{"formula": "ZnO(10-10) (wurtzite, clean surface)", "case": "surface Zn atom (bonded to 3 O, and to Cl of the adsorbate; level with the adsorbate-free surface's top heavy atom; one of 2 alike) beside the adsorbed product of the step MoO2Cl2 → MoO2Cl* + Cl*, θ = 0.75 nm⁻²", "xc": "r2SCAN ΔSCF on r2SCAN+rVV10 geometries", "remark": "its lab check passed, but had no case like this; its calibration, in a metal, may not carry over; the product may have lower forms", "Zn 2p3/2 core ionization energy (relative to the vacuum level of the surface with no adsorbate, calibrated using one experimental peak) [eV]": 1026.97}
{"formula": "amorphous InGaZnO4 with 6.9 OH groups/nm²", "case": "surface Zn atom (bonded to 4 O; 2.5 Å below the adsorbate-free surface's top heavy atom) beside reacted ClF3 (split into ClF2O (with O from the slab, on In) and F (on In)), θ = 0.86 nm⁻²", "xc": "HSE06 ΔSCF on r2SCAN+rVV10 geometries", "remark": "its lab check passed, but had no case like this; one small patch, and a learned potential made the glass; the surface is metastable, as it has a lower form; its calibration, in a metal, may not carry over; other products may be lower", "Zn 2p3/2 core ionization energy (relative to the vacuum level of the surface with no adsorbate, calibrated using one experimental peak) [eV]": 1026.33}